First-principles data

HSE06 on r²SCAN geometries predicts that an O atom (bonded to 2 In and 1 Zn at 1.97 to 2.13 Å) in amorphous InGaZnO_x (In/Ga/Zn molar ratio 4/1/1) (pristine, quenched model 7) (remark: such values missed their lab check; a learned potential made the glass) has an electric quadrupole coupling constant C_Q of the O-17 nucleus of 5.65 MHz. r²SCAN+rVV10 on rescaled r²SCAN geometries predicts that He at a vacancy trap on the Ta sublattice of ditantalum nitride (Ta2N) in P-31m (He with 3 N in its coordination shell, energy to create the vacancy included, uptake from He gas, Ta removed to a pure Ta reservoir) (remark: not checked against measurements) has a heat of solution without zero-point correction of 3.63 eV and an E_sol incl. r2SCAN ZPE of 3.73 eV. CCSD(T)//ωB97X-D3(BJ) predicts that the gas-phase dissociative ionization e⁻ + SbCl2(NEt2) → SbCl(NEt2) + Cl⁺ + 2 e⁻ (remark: not checked against measurements) has a thermochemical threshold at 0 K of 16.40 eV. ωB97M-V//r²SCAN+rVV10 predicts that the reaction Ga(hfac)2* + F* + Hhfac(g) → Ga(hfac)3* + HF(g) at a top Ga atom (originally bonded to 3 N and 3 F) on GaN(0001) with F:Ga(top) = 3:4 (lateral cell area of 1.40 nm²) (remark: not checked against measurements; a state may be metastable; crowded by its periodic images; the polar slab has an unscreened field) has a ΔE of ligand uptake of -0.84 eV.